Calculated properties

Calculations on Ag₆RhF₈ (R3̄m) with r²SCAN yield a reflectance (450 nm) of 13 %, a reflectance (550 nm) of 12 %, a reflectance (633 nm) of 12 % and a reflectance (650 nm) of 12 %.
With r²SCAN, we obtain for SrCo₃Ge₂ (P6₃/mmc) a reflectance (450 nm) of 43 %, a reflectance (550 nm) of 45 %, a reflectance (633 nm) of 55 % and a reflectance (650 nm) of 55 %.
Calculations on Ta₂Ru₃In (P4/mmm) with r²SCAN yield a reflectance (450 nm) of 54 %, a reflectance (550 nm) of 52 %, a reflectance (633 nm) of 51 % and a reflectance (650 nm) of 51 %.
Calculations on RhSn₄ (Ccce) with r²SCAN yield a reflectance (450 nm) of 64 %, a reflectance (550 nm) of 63 %, a reflectance (633 nm) of 62 % and a reflectance (650 nm) of 61 %.
With r²SCAN, we obtain for ζ-V₄C₃ a reflectance (450 nm) of 49 %, a reflectance (550 nm) of 57 %, a reflectance (633 nm) of 59 % and a reflectance (650 nm) of 59 %.
With r²SCAN, we obtain for Ni₂RhZnC (P4/mmm) a reflectance (450 nm) of 52 %, a reflectance (550 nm) of 48 %, a reflectance (633 nm) of 50 % and a reflectance (650 nm) of 50 %.
Calculations on La₄AsP₂O (Cmcm) with r²SCAN+rVV10 yield a reflectance (450 nm) of 31 %, a reflectance (550 nm) of 32 %, a reflectance (633 nm) of 30 % and a reflectance (650 nm) of 30 %.
With r²SCAN, we obtain for Ta₂Nb₁₀InSn₃ (Pmmm) a reflectance (450 nm) of 54 %, a reflectance (550 nm) of 55 %, a reflectance (633 nm) of 57 % and a reflectance (650 nm) of 58 %.
Calculations on SbP2 (C2/m) with r²SCAN+rVV10 yield a reflectance (450 nm) of 36 %, a reflectance (550 nm) of 35 %, a reflectance (633 nm) of 37 % and a reflectance (650 nm) of 38 %.
With r²SCAN, we obtain for Nb₆PtGa (I4/mmm) a reflectance (450 nm) of 56 %, a reflectance (550 nm) of 59 %, a reflectance (633 nm) of 62 % and a reflectance (650 nm) of 63 %.
Calculations on K₃Sr(BO₃)₂ (P3̄m1) with r²SCAN yield a reflectance (450 nm) of 4 %, a reflectance (550 nm) of 3 %, a reflectance (633 nm) of 2 % and a reflectance (650 nm) of 2 %.
Calculations on TlSn₂Br₆ (C2/m) with r²SCAN+rVV10 yield a reflectance (450 nm) of 12 %, a reflectance (550 nm) of 15 %, a reflectance (633 nm) of 31 % and a reflectance (650 nm) of 34 %.